Calculated properties

A neutral Hf vacancy (site 4 of 4) in Hf4PtSe6Te4 (space group P3m1) (45-atom cell, from the pure elements) was studied in rVV10 (remark: doubtful), where its formation energy E_f equals 4.02 eV.